monoclinic HfO2 (P21/c), Lu on Hf's site next to Zr on Hf's site, charge 0, spin 1/2, about C1 symmetry by HSE06 → net spin on all the Hf atoms -0.03 electrons, net spin on all the Lu atoms 0.00 electrons, net spin on all the O atoms 1.03 electrons, net spin on all the Zr atoms 0.00 electrons